PBEsol gives Sc3Sb2S (Immm) (constrained to the Sc3As2S lattice) a lowest optical phonon at the zone centre (negative if imaginary) of 45.39 cm⁻¹.
LDA predicts that RbGeP (R3m) has an elastic Debye temperature of 290.0 K.
rSCAN predicts that In (Pm-3n) has a density of states within about 0.2 eV of the Fermi level of 0.458 states/eV per atom.
MACE-MPA-0 (machine-learned potential) predicts that Ti3MnAu8 (Immm) has a shear modulus (Hill average) of 63.05 GPa, a Young's modulus (Hill average) of 167.8 GPa, a highest zone-centre vibration of the computed cell of 230.5 cm⁻¹, an energy of mixing from MnAu2 and TiAu2 in the I4/mmm structure of -5.822 meV/atom, a Poisson's ratio (Hill average) of 0.331 and a longitudinal speed of sound in a polycrystal of 4.177 km/s.